Task: estimate the r²SCAN+D3(BJ) result for a two-dimensional (2D) nanosheet of HfSSe9Sn4 (Cm, #8) (2L).
Answer: cleavage energy 0.3 J/m²

Task: estimate the LDA result for a sheet of CuAs2Se (P3m1) (2 layers).
Answer: cleavage energy 0.9 J/m²

Task: estimate the rVV10 result for a two-dimensional (2D) nanosheet of OSn (Pca21, #29) (1-layer).
Answer: cleavage energy 0.4 J/m²

Q: What does vdW-DF2 give for a two-dimensional (2D) nanosheet of Cu2Sb2Se5 (C2/m, #12) (1-layer)?
A: The cleavage energy is 0.3 J/m².

Q: What does r²SCAN+D3(BJ) give for a two-dimensional (2D) nanosheet of HfS2Se2Zr (C2/m, #12) (5L)?
A: The cleavage energy is 0.4 J/m².

Task: estimate the rVV10 result for a two-dimensional (2D) nanosheet of CNb2Se2 (P-3m1, #164) (2L).
Answer: cleavage energy 0.5 J/m²

Task: estimate the HSE06+D3 result for a two-dimensional (2D) nanosheet of MoS2Se2W (C2/m, #12) (2L).
Answer: cleavage energy 0.3 J/m²

Q: What does rVV10 give for a two-dimensional (2D) nanosheet of Br3Rh (C2/m, #12) (2L)?
A: The cleavage energy is 0.3 J/m².

Task: estimate the rVV10 result for a two-dimensional (2D) nanosheet of rhombohedral As2Te3 (3L).
Answer: cleavage energy 0.5 J/m²

Q: What does MACE-MPA-0+D3(BJ) (machine-learned potential) give for a sheet of NbOBr2 (P-1) (2 layers) (remark: doubtful)?
A: The cleavage energy is 0.3 J/m².

Q: What does r²SCAN+rVV10 give for a two-dimensional (2D) nanosheet of HfNb2Te6 (C2/m, #12) (2L)?
A: The cleavage energy is 0.1 J/m².

Q: What does PET-OMAD-S+D3(BJ) (machine-learned potential) give for a sheet of CdZn2Se3 (P21/m) (2 layers)?
A: The cleavage energy is 0.7 J/m².

Q: What does r²SCAN+D3(BJ) give for a sheet of HBiSe2O6 (Cc) (2 layers)?
A: The cleavage energy is 0.4 J/m².

Q: What does rVV10 give for a two-dimensional (2D) nanosheet of Br6CaTh (Pmma, #51) (2L) (remark: doubtful: a label or description may not fit the structure that was computed)?
A: The cleavage energy is 0.3 J/m².

Task: estimate the rVV10 result for a two-dimensional (2D) nanosheet of AsSbTe3 (Pnma, #62) (3L).
Answer: cleavage energy 0.5 J/m²

Task: estimate the r²SCAN+D4 result for a two-dimensional (2D) nanosheet of AsClSe (P63mc, #186) (3L).
Answer: cleavage energy 0.4 J/m²

Task: estimate the HSE06+D3 result for a two-dimensional (2D) nanosheet of Br6NaTa (C2/m, #12) (1-layer).
Answer: cleavage energy 0.1 J/m²

Q: What does r²SCAN+D3(BJ) give for a sheet of DySI (Pmmn) (1 layer) (remark: not the ground state; doubtful)?
A: The cleavage energy is 0.2 J/m².

Q: What does r²SCAN+D3(BJ) give for a two-dimensional (2D) nanosheet of FGaS (R3m, #160) (1-layer)?
A: The cleavage energy is 0.5 J/m².

Q: What does HSE06+D3 give for a two-dimensional (2D) nanosheet of Se3TeZr2 (C2/m, #12) (1-layer)?
A: The cleavage energy is 0.2 J/m².

Task: estimate the MACE-MPA-0+D3(BJ) (machine-learned potential) result for a two-dimensional (2D) nanosheet of Hf2PtS3Se3 (Cm, #8) (2L).
Answer: cleavage energy 0.5 J/m²

Q: What does SevenNet-l3i5+D3(BJ) (machine-learned potential) give for a two-dimensional (2D) nanosheet of Ga6SSe5 (Cm, #8) (2L)?
A: The cleavage energy is 0.3 J/m².

Q: What does HSE06+D3 give for a two-dimensional (2D) nanosheet of Mo2SSe2Te (Cm, #8) (3L)?
A: The cleavage energy is 0.4 J/m².

Q: What does r²SCAN+D3(BJ)-ATM give for a sheet of ZrS2Br2 (P-1) (4 layers)?
A: The cleavage energy is 0.2 J/m².

Task: estimate the r²SCAN+D3(BJ) result for a two-dimensional (2D) nanosheet of Hf3S8Ti (R-3m, #166) (1-layer).
Answer: cleavage energy 0.3 J/m²

Q: What does PET-MAD-S 1.6+D3(BJ) (machine-learned potential) give for a two-dimensional (2D) nanosheet of O3Te (C2/m, #12) (1-layer)?
A: The cleavage energy is 0.2 J/m².

Task: estimate the rVV10 result for a sheet of WMoVSe6 (Cm) (2 layers).
Answer: cleavage energy 0.5 J/m²

Q: What does r²SCAN+rVV10 give for a two-dimensional (2D) nanosheet of Se2Zr (P63mc, #186) (1-layer)?
A: The cleavage energy is 0.3 J/m².

Task: estimate the rVV10 result for a two-dimensional (2D) nanosheet of FeNbSe2 (P21/c, #14) (1-layer).
Answer: cleavage energy 0.5 J/m²

Q: What does r²SCAN+D3(BJ) give for a sheet of CuTeSeCl (P21/c) (3 layers)?
A: The cleavage energy is 0.4 J/m².

Q: What does r²SCAN+D3(BJ) give for a two-dimensional (2D) nanosheet of AsO2 (Pnma, #62) (1-layer)?
A: The cleavage energy is 1.0 J/m².

Q: What does r²SCAN+D3(BJ) give for a two-dimensional (2D) nanosheet of C2F6O6S2Zn (R-3, #148) (2L)?
A: The cleavage energy is 0.1 J/m².